When Ca$_{16}$Mg$_{12}$Al in Cm, no. 8 is calculated with DFT (r2SCAN), the shortest Mg–Mg bond length is 3.06 Å, the nearest-neighbour Mg–Al distance is 3.15 Å, the nearest-neighbour Ca–Al distance is 3.29 Å, the nearest-neighbour Ca–Mg distance is 3.41 Å and the shortest Ca–Ca bond length is 3.47 Å.